r²SCAN+rVV10 gives InS (indium sulfide) (space group Immm) an elastic constant (C44) of 21.6 GPa, an elastic constant (C55) of 4.9 GPa and an elastic constant (C66) of 27.6 GPa.
r²SCAN gives G-phase Ni16Mg6Ge7 an elastic constant (C11) of 221 GPa, an elastic constant (C12) of 114 GPa and an elastic constant (C44) of 75.4 GPa.
r²SCAN+U gives Mn3B2O6 (space group Pnnm) an elastic constant (C44) of 36.0 GPa, an elastic constant (C55) of 58.4 GPa and an elastic constant (C66) of 47.9 GPa.
r²SCAN predicts that K2Ti4O9 (potassium titanium oxide) (space group C2/m) has an elastic constant (C11) of 74.3 GPa, an elastic constant (C12) of 48.0 GPa, an elastic constant (C13) of 54.2 GPa, an elastic constant (C22) of 223 GPa, an elastic constant (C23) of 64.2 GPa and an elastic constant (C33) of 154 GPa.
r²SCAN predicts that AuAs2Te (space group P2/m) has an elastic constant (C46) of -17.3 GPa.
r²SCAN gives Y2PtN2 (space group I4/mmm) an elastic constant (C11) of 295 GPa, an elastic constant (C12) of 84.8 GPa, an elastic constant (C13) of 85.2 GPa, an elastic constant (C33) of 389 GPa, an elastic constant (C44) of 63.6 GPa and an elastic constant (C66) of 112 GPa.
r²SCAN+rVV10 predicts that C24H36F3NO2 (space group P1) has an elastic constant (C24) of -2.0 GPa, an elastic constant (C25) of 0.5 GPa, an elastic constant (C26) of -1.3 GPa, an elastic constant (C34) of -1.2 GPa, an elastic constant (C35) of -3.7 GPa and an elastic constant (C36) of 1.5 GPa.
r²SCAN predicts that Sc6Ge2PTe3 (space group C2/m) has an elastic constant (C44) of 58.7 GPa, an elastic constant (C55) of 58.4 GPa, an elastic constant (C66) of 51.2 GPa, an elastic constant (C15) of -14.2 GPa, an elastic constant (C25) of 14.4 GPa and an elastic constant (C35) of 0.2 GPa.
r²SCAN gives CrTi3P6O24 (space group R3) an elastic constant (C11) of 130 GPa, an elastic constant (C12) of 7.7 GPa, an elastic constant (C13) of 40.1 GPa, an elastic constant (C33) of 69.0 GPa, an elastic constant (C44) of 40.5 GPa and an elastic constant (C14) of -7.2 GPa.
r²SCAN gives ScOs3B4 (space group Cmcm) an elastic constant (C44) of 163 GPa, an elastic constant (C55) of 154 GPa and an elastic constant (C66) of 224 GPa.
r²SCAN predicts that Mg2MnSc3S8 (magnesium manganese scandium sulfide) (space group C2/m) has an elastic constant (C44) of 23.6 GPa, an elastic constant (C55) of 26.2 GPa, an elastic constant (C66) of 27.5 GPa, an elastic constant (C15) of -11.0 GPa, an elastic constant (C25) of 9.6 GPa and an elastic constant (C35) of 0.6 GPa.
r²SCAN+rVV10 gives C10H9NO4 (space group P-1) an elastic constant (C11) of 16.9 GPa, an elastic constant (C12) of 11.0 GPa, an elastic constant (C13) of 10.5 GPa, an elastic constant (C22) of 46.7 GPa, an elastic constant (C23) of 20.3 GPa and an elastic constant (C33) of 23.7 GPa.
r²SCAN+U predicts that CoTi3V2P6O24 (space group P1) has an elastic constant (C24) of -0.9 GPa, an elastic constant (C25) of -4.8 GPa, an elastic constant (C26) of -6.3 GPa, an elastic constant (C34) of -2.9 GPa, an elastic constant (C35) of -2.9 GPa and an elastic constant (C36) of -7.8 GPa.
r²SCAN predicts that SrRhIrP2 (space group P3221) has an elastic constant (C11) of 199 GPa, an elastic constant (C12) of 113 GPa, an elastic constant (C13) of 93.9 GPa, an elastic constant (C33) of 228 GPa, an elastic constant (C44) of 72.5 GPa and an elastic constant (C14) of 7.4 GPa.
r²SCAN predicts that Al3Ba2O6F (space group P-1) has an elastic constant (C45) of 4.6 GPa, an elastic constant (C46) of -2.1 GPa and an elastic constant (C56) of 0.6 GPa.
r²SCAN+U gives BaCrF4 (space group I4/mcm) an elastic constant (C11) of 73.0 GPa, an elastic constant (C12) of 48.3 GPa, an elastic constant (C13) of 52.3 GPa, an elastic constant (C33) of 104 GPa, an elastic constant (C44) of 20.9 GPa and an elastic constant (C66) of 24.2 GPa.
r²SCAN gives CaP2O6 (space group P21/c) an elastic constant (C11) of 113 GPa, an elastic constant (C12) of 26.7 GPa, an elastic constant (C13) of 31.4 GPa, an elastic constant (C22) of 103 GPa, an elastic constant (C23) of 38.9 GPa and an elastic constant (C33) of 99.2 GPa.
r²SCAN gives AgCaGe2O6 (space group C2/c) an elastic constant (C11) of 101 GPa, an elastic constant (C12) of 56.4 GPa, an elastic constant (C13) of 39.7 GPa, an elastic constant (C22) of 96.1 GPa, an elastic constant (C23) of 53.5 GPa and an elastic constant (C33) of 198 GPa.
r²SCAN+U predicts that MnP2O6 (space group C2/c) has an elastic constant (C44) of 42.2 GPa, an elastic constant (C55) of 34.5 GPa, an elastic constant (C66) of 40.4 GPa, an elastic constant (C15) of 4.1 GPa, an elastic constant (C25) of -1.4 GPa and an elastic constant (C35) of -28.7 GPa.
r²SCAN gives TaMoB3 (tantalum molybdenum boride) (space group Cmcm) an elastic constant (C11) of 522 GPa, an elastic constant (C12) of 214 GPa, an elastic constant (C13) of 197 GPa, an elastic constant (C22) of 577 GPa, an elastic constant (C23) of 155 GPa and an elastic constant (C33) of 625 GPa.
r²SCAN predicts that the Ca-Cu-Sn compound Ca3CuSn3 (space group C2/m) has an elastic constant (C11) of 92.1 GPa, an elastic constant (C12) of 22.5 GPa, an elastic constant (C13) of 26.1 GPa, an elastic constant (C22) of 94.9 GPa, an elastic constant (C23) of 29.9 GPa and an elastic constant (C33) of 89.0 GPa.
r²SCAN gives the La-Ir-Pd compound La7Ir4Pd (space group Cm) an elastic constant (C44) of 5.9 GPa, an elastic constant (C55) of 19.1 GPa, an elastic constant (C66) of 24.3 GPa, an elastic constant (C15) of -5.3 GPa, an elastic constant (C25) of -1.4 GPa and an elastic constant (C35) of 3.0 GPa.
r²SCAN predicts that ScZr3Zn4 (space group P4/mmm) has an elastic constant (C11) of 137 GPa, an elastic constant (C12) of 87.1 GPa, an elastic constant (C13) of 90.4 GPa, an elastic constant (C33) of 136 GPa, an elastic constant (C44) of 75.3 GPa and an elastic constant (C66) of 74.3 GPa.
r²SCAN predicts that GaBa2SbO6 (space group Fm-3m) has an elastic constant (C11) of 232 GPa, an elastic constant (C12) of 122 GPa and an elastic constant (C44) of 125 GPa.
r²SCAN+rVV10 predicts that C18H15FO (space group Pc) has an elastic constant (C46) of -1.4 GPa.
r²SCAN+rVV10 predicts that C19H24Cl2N2O9 (space group P1) has an elastic constant (C44) of 9.0 GPa, an elastic constant (C55) of 7.5 GPa, an elastic constant (C66) of 8.2 GPa, an elastic constant (C14) of 1.0 GPa, an elastic constant (C15) of 2.6 GPa and an elastic constant (C16) of 3.4 GPa.
r²SCAN gives Rb2SbB3O8 (space group P21/c) an elastic constant (C46) of 14.5 GPa.
r²SCAN predicts that Sc3PS2 (space group Immm) has an elastic constant (C44) of 51.4 GPa, an elastic constant (C55) of 96.3 GPa and an elastic constant (C66) of 51.6 GPa.
r²SCAN+U predicts that InGaCr2O6 (space group R3) has an elastic constant (C15) of -8.2 GPa.
r²SCAN+rVV10 gives Ag2BaSiTeS3 (space group P1) an elastic constant (C24) of 3.1 GPa, an elastic constant (C25) of -5.0 GPa, an elastic constant (C26) of -4.1 GPa, an elastic constant (C34) of 10.2 GPa, an elastic constant (C35) of -3.2 GPa and an elastic constant (C36) of 0.9 GPa.
r²SCAN predicts that BaYSi4 (space group Pbam) has an elastic constant (C44) of 51.3 GPa, an elastic constant (C55) of 48.8 GPa and an elastic constant (C66) of 24.2 GPa.
r²SCAN predicts that Ta2Mn3Ru (space group P63/mmc) has an elastic constant (C11) of 304 GPa, an elastic constant (C12) of 97.8 GPa, an elastic constant (C13) of 107 GPa, an elastic constant (C33) of 375 GPa and an elastic constant (C44) of 115 GPa.